Computed values

CuIn2AsSe2 (I-4m2) / PET-OMat-S+D3(BJ) (machine-learned potential) / lowest Γ-point phonon frequency excluding acoustic modes (imaginary reported as negative): 38.15 1/cm
LaCr2Si2C (P4/mmm), uniaxial [001] strain of +1%, laterally clamped / PBEsol / lowest Γ-point phonon frequency excluding acoustic modes (imaginary reported as negative): 163.1 1/cm
Li-Ag-Cu compound Li2AgCu2 (I4/mmm) / r2SCAN / mass per unit volume: 6.169 g/cm³ / average nearest-neighbor distance: 2.548 Å / average distance between Ag and its 12 nearest neighbours: 2.802 Å / average distance between Li and its 12 nearest neighbours: 2.730 Å
CdScAsSe (R3m) / HSE06 / theoretical bandgap: 2.48 eV